DFT results

compound	symmetry	case	theory	result
ordered Mg₀.₅Cd₀.₅PbSb₂	I4̄	-	PBEsol	mean density of states in a window of roughly ±0.2 eV centred on EF 0.088 states/eV per atom
Hf₂CSb	P6₃/mmc	-	LAK	mean density of states in a window of roughly ±0.2 eV centred on EF 0.423 states/eV per atom
TaCr2	Fd-3m	-	PBEsol	mean density of states in a window of roughly ±0.2 eV centred on EF 1.010 states/eV per atom
Ni7Al	I4/mmm	+1.5% biaxial strain in the (100) plane	PBEsol	mean density of states in a window of roughly ±0.2 eV centred on EF 1.291 states/eV per atom; electron spin polarization in an energy window around EF -67.45 %; maximum local spin moment 0.481 μ_B; strain energy 3.586 meV atom⁻¹; mean biaxial stress (tension positive) 3.460 GPa
ZnTiGa2	P4/mmm	-	r2SCAN	mean density of states in a window of roughly ±0.2 eV centred on EF 0.257 states/eV per atom; average vF 7.382 10⁵ m/s
Co₄AlIn₂Ge	Pmmm	+1.5% biaxial strain parallel to (001)	GAM	mean density of states in a window of roughly ±0.2 eV centred on EF 0.685 states/eV per atom; electron spin polarization in an energy window around EF -20.92 %; maximum local spin moment 0.771 μ_B; strain energy 5.359 meV atom⁻¹; mean biaxial stress (tension positive) 4.322 GPa
Au₃Cu	P6₃/mmc	-	r2SCAN	mean density of states in a window of roughly ±0.2 eV centred on EF 0.289 states/eV per atom
PtAuSn₄	P4/mmm	-	GAM	mean density of states in a window of roughly ±0.2 eV centred on EF 0.439 states/eV per atom
Co₂NiAl	P4/mmm	-3% axial strain along [110] at fixed cross-section	r2SCAN+rVV10	mean density of states in a window of roughly ±0.2 eV centred on EF 0.651 states/eV per atom; average vF 2.587 10⁵ m/s; electron spin polarization in an energy window around EF -65.42 %; maximum local spin moment 1.639 μ_B
Zr₅Ru₃	P4/mmm	-2.25% axial strain along [110] at fixed cross-section	HSE06	mean density of states in a window of roughly ±0.2 eV centred on EF 0.517 states/eV per atom; strain energy 8.081 meV atom⁻¹; longitudinal stress in uniaxial tension (+) or compression (−) -6.372 GPa
BaPdAlSi₂	I4mm	-	HSE06	mean density of states in a window of roughly ±0.2 eV centred on EF 0.288 states/eV per atom; Voigt–Reuss–Hill shear modulus 46.32 GPa; E_VRH 115.6 GPa; single-crystal elastic constant C11 142.3 GPa; single-crystal elastic constant C12 43.43 GPa; single-crystal elastic constant C13 47.25 GPa
ZrTaAlC	P63mc	-	HSE06	mean density of states in a window of roughly ±0.2 eV centred on EF 0.263 states/eV per atom
ZrNb₂WP₄	Pmm2	-	HISS	mean density of states in a window of roughly ±0.2 eV centred on EF 0.212 states/eV per atom
AlB2-type NbB2	P6/mmm	+3.6% shear strain between [11-20] and [0001]	MS-B86bl	mean density of states in a window of roughly ±0.2 eV centred on EF 0.335 states/eV per atom; average vF 8.323 10⁵ m/s; strain energy 8.736 meV atom⁻¹; σ_shear 8.288 GPa
Hf₂AlSi₂	Immm	under biaxial strain of +1.6% in the (010) plane, other dimensions fixed	HSE06	mean density of states in a window of roughly ±0.2 eV centred on EF 0.345 states/eV per atom; strain energy 9.548 meV atom⁻¹; mean biaxial stress (tension positive) 5.501 GPa
Cu2Pt3	P-3m1	on the lattice of Cu2Al3	LDA	mean density of states in a window of roughly ±0.2 eV centred on EF 1.402 states/eV per atom
LaZnSi	P6̄m2	-	LDA	mean density of states in a window of roughly ±0.2 eV centred on EF 0.909 states/eV per atom; average vF 2.890 10⁵ m/s
PtAu	R3̄m	keeping the PtPd lattice	r2SCAN	mean density of states in a window of roughly ±0.2 eV centred on EF 0.523 states/eV per atom; average vF 7.158 10⁵ m/s
SbRh₃	Pm3̄m	-1.2% biaxial strain parallel to (001)	OFR2	mean density of states in a window of roughly ±0.2 eV centred on EF 0.532 states/eV per atom; average vF 3.405 10⁵ m/s; strain energy 5.184 meV atom⁻¹; mean biaxial stress (tension positive) -4.489 GPa
AlSi	P2₁/m	-	HSE06	mean density of states in a window of roughly ±0.2 eV centred on EF 0.300 states/eV per atom; average vF 11.72 10⁵ m/s
ordered Zr₀.₂₅Ti₀.₇₅C	Cmmm	-	r2SCAN	mean density of states in a window of roughly ±0.2 eV centred on EF 0.133 states/eV per atom
CuAl2-type Ta₂Ni	-	-1.5% biaxial strain parallel to (001)	HSE06	mean density of states in a window of roughly ±0.2 eV centred on EF 0.731 states/eV per atom; strain energy 11.07 meV atom⁻¹; mean biaxial stress (tension positive) -7.683 GPa
Pd7In	I4/mmm	+2% uniaxial strain along [100]	PBEsol	mean density of states in a window of roughly ±0.2 eV centred on EF 1.268 states/eV per atom; strain energy 1.358 meV atom⁻¹; longitudinal stress in uniaxial tension (+) or compression (−) 1.503 GPa
Cu2Si	Fm-3m	on the lattice of Cu2Ge	r2SCAN-L	mean density of states in a window of roughly ±0.2 eV centred on EF 0.407 states/eV per atom; average vF 9.926 10⁵ m/s